Calculated properties

clean (100)-oriented TiN surface, Mo(CO)6 adsorbed on a full inhibitor layer of benzotriazole (bound by benzotriazole → C6H4N3* + ½ H2; 5.0 per nm²), 1.78 nm² cell by optB88-vdW//r2SCAN+rVV10 (remark: not checked against measurements) => molecular adsorption energy (negative if bound) -0.50 eV
a-HfO2 slab with 6.7 surface OH per nm², HfCl4 adsorbed on a full inhibitor layer of FC6H4NH2 (bound by FC6H4NH2 + OH* → C6H5NF* + H2O; 3.3 per nm²), 1.19 nm² cell by HSE06-D3(BJ)//r2SCAN+rVV10 (remark: not checked against measurements; it binds more strongly between the inhibitors; one patch of a glass that a learned potential made) => molecular adsorption energy (negative if bound) -0.72 eV
a-SiO2 slab with 4.1 surface OH per nm², bis(1-dimethylamino-2-propoxo)copper adsorbed on a full inhibitor layer of (dimethylamino)trimethylsilane (bound by SiMe3(NMe2) + H* → SiC3H9* + C2H7N; 2.8 per nm²), less one molecule per cell,, 1.45 nm² cell by optB88-vdW//r2SCAN+rVV10 (remark: not checked against measurements; one patch of a glass that a learned potential made; the slab has a lower form) => molecular adsorption energy (negative if bound) -1.43 eV
clean copper (111) surface, dicarbonyl(cyclopentadienyl)(ethyl)ruthenium adsorbed on a full inhibitor layer of aniline (bound by aniline → C6H6N* + ½ H2; 5.4 per nm²), less one molecule per cell,, 1.48 nm² cell by rev-vdW-DF2//r2SCAN+rVV10 (remark: not checked against measurements) => molecular adsorption energy (negative if bound) -0.51 eV
Si(100)-(2×1), with one H on each dimer atom, carrying the product of Si-H* + Ru(EtCp)(dmpd) → Si-Ru(EtCp)* + Hdmpd, H2 adsorbed, 1.18 nm² cell by rev-vdW-DF2//r2SCAN+rVV10 (remark: not checked against measurements; the reference surface relaxed to a lower form) => molecular adsorption energy (negative if bound) -0.27 eV
bare WC(0001), ending in W, tetrakis(dimethylamido)hafnium adsorbed on a full inhibitor layer of aniline (bound by aniline → C6H6N* + ½ H2; 3.4 per nm²), 0.88 nm² cell by optB88-vdW//r2SCAN+rVV10 (remark: not checked against measurements; crowded by its periodic images; the layer has a lower form) => molecular adsorption energy (negative if bound) -1.23 eV
bare Ru(0001), tetrakis(dimethylamido)hafnium adsorbed on a full inhibitor layer of CF3C2H4SH (bound by CF3C2H4SH → C3H4SF3* + ½ H2; 5.7 per nm²), less one molecule per cell,, 1.57 nm² cell by optB88-vdW//r2SCAN+rVV10 (remark: not checked against measurements; the reference layer relaxed to a lower form) => molecular adsorption energy (negative if bound) -0.75 eV
clean tantalum (110) surface, Mo(CO)6 adsorbed, 1.23 nm² cell by rev-vdW-DF2//r2SCAN+rVV10 (remark: this method missed its lab check on desorption; a bond of the adsorbed molecule is much longer than in the gas) => molecular adsorption energy (negative if bound) -7.39 eV
bare β-Mo2N(001), tetrakis(dimethylamido)hafnium adsorbed, 1.44 nm² cell by rev-vdW-DF2//r2SCAN+rVV10 (remark: not checked against measurements; its electronic state is in doubt; r2SCAN+rVV10's magnetism here may be an artefact; the slab has a lower form) => molecular adsorption energy (negative if bound) -3.51 eV
native oxide of tungsten, modeled as amorphous WO3 with 4.1 OH per nm², HfCl4 adsorbed on a full inhibitor layer of trimethoxy(propyl)silane (bound by Si(nPr)(OMe)3 + H* → SiC5H13O2* + CH4O; 2.0 per nm²), 1.46 nm² cell by r2SCAN+rVV10 (remark: not checked against measurements; one patch of a glass that a learned potential made) => molecular adsorption energy (negative if bound) -0.99 eV
clean tungsten (110) surface, MoF6 adsorbed on a full inhibitor layer of butylphosphonic acid (bound by BuPO3H2 → PC4H10O3* + ½ H2; 5.4 per nm²), less one molecule per cell,, 1.48 nm² cell by r2SCAN+rVV10 (remark: not checked against measurements; the reference layer relaxed to a lower form) => molecular adsorption energy (negative if bound) -3.85 eV
amorphous Si3N4 with 4.3 NH2 and 4.3 NH per nm², bis(cyclopentadienyl)dihydridomolybdenum adsorbed on a full inhibitor layer of acetic acid (bound by AcOH + NH2* → C2H3O2* + NH3; 4.3 per nm²), 1.16 nm² cell by r2SCAN+rVV10 (remark: not checked against measurements; one patch of a glass that a learned potential made; the slab has a lower form) => molecular adsorption energy (negative if bound) -0.84 eV
clean cobalt (0001) surface, trichloro(cyclopentadienyl)hafnium adsorbed, 0.84 nm² cell by rev-vdW-DF2//r2SCAN+rVV10 (remark: this method missed its lab check on desorption) => molecular adsorption energy (negative if bound) -1.74 eV
Cu2O(100) with 5.6 bridging OH per nm² (a model of copper's native oxide), carrying the product of O-H* + Mo(NMe2)4 → O-Mo(NMe2)3* + HNMe2, H2 adsorbed, 1.43 nm² cell by r2SCAN+rVV10 (remark: not checked against measurements) => molecular adsorption energy (negative if bound) -0.04 eV
clean iridium (111) surface, bis(cyclopentadienyl)ruthenium adsorbed, 1.02 nm² cell by optB88-vdW//r2SCAN+rVV10 (remark: not checked against measurements; crowded by its periodic images; the adsorbed molecule has a nearly broken bond) => molecular adsorption energy (negative if bound) -2.00 eV
clean molybdenum (110) surface, Si(NCO)4 adsorbed on a full inhibitor layer of butanethiol (bound by BuSH → C4H9S* + ½ H2; 5.9 per nm²), 1.54 nm² cell by r2SCAN+rVV10 (remark: not checked against measurements) => molecular adsorption energy (negative if bound) -0.51 eV
amorphous MoO3 with 4.1 OH per nm² (a model of molybdenum's native oxide), bis(ethylcyclopentadienyl)ruthenium adsorbed on a full inhibitor layer of bis(dimethylamino)dimethylsilane (bound by SiMe2(NMe2)2 + H* → SiC4H12N* + C2H7N; 2.0 per nm²), 1.46 nm² cell by rev-vdW-DF2//r2SCAN+rVV10 (remark: not checked against measurements; one patch of a glass that a learned potential made) => molecular adsorption energy (negative if bound) -0.68 eV
hydroxylated wurtzite ZnO(0001), with 5.6 bridging OH per nm², tetrakis(dimethylamido)hafnium adsorbed on a full inhibitor layer of aniline (bound by aniline + OH* → C6H6N* + H2O; 4.9 per nm²), 1.44 nm² cell by r2SCAN+rVV10 (remark: not checked against measurements; the polar slab has an unscreened field) => molecular adsorption energy (negative if bound) -0.69 eV
Si0.5Ge0.5(100) with OH on each dimer's Si and H on its Ge, on alternate sides of the row, tetrakis(dimethylamido)hafnium adsorbed on a full inhibitor layer of (dimethylamino)trimethylsilane (bound by SiMe3(NMe2) + H* → SiC3H9* + C2H7N; 3.3 per nm²), less one molecule per cell,, 1.22 nm² cell by ωB97M-V//r2SCAN+rVV10 (remark: not checked against measurements; one random arrangement of the alloy) => molecular adsorption energy (negative if bound) -0.96 eV
a-Al2O3 slab with 7.2 surface OH per nm², MoO2Cl2 adsorbed on a full inhibitor layer of (dimethylamino)dimethyl(3,3,3-trifluoropropyl)silane (bound by SiMe2(C2H4CF3)(NMe2) + H* → SiC5H10F3* + C2H7N; 1.8 per nm²), less one molecule per cell,, 1.11 nm² cell by rev-vdW-DF2//r2SCAN+rVV10 (remark: not checked against measurements; one patch of a glass that a learned potential made; the slab has a lower form) => molecular adsorption energy (negative if bound) -1.33 eV
clean platinum (111) surface, H2 adsorbed on a full inhibitor layer of trimethoxy(propyl)silane (bound by Si(nPr)(OMe)3 → SiC6H15O3* + ½ H2; 1.8 per nm²), 1.67 nm² cell by r2SCAN+rVV10 (remark: this method missed its lab check on layers' densities and losses) => molecular adsorption energy (negative if bound) -0.09 eV
bare cubic TaN(100), distorted, (dimethylamino)trimethylsilane adsorbed, 1.54 nm² cell by optB88-vdW//r2SCAN+rVV10 (remark: not checked against measurements; a structure isn't fully relaxed; its electronic state is in doubt; the ideal slab's distortion is peculiar to this cell) => molecular adsorption energy (negative if bound) -1.23 eV
bare C54-TiSi2(001), H2O adsorbed on a full inhibitor layer of aniline (bound by aniline → C6H6N* + H*; 4.5 per nm²), 1.57 nm² cell by rev-vdW-DF2//r2SCAN+rVV10 (remark: r2SCAN+rVV10 missed its lab check on layers' densities and losses; the slab has a lower form) => molecular adsorption energy (negative if bound) -0.74 eV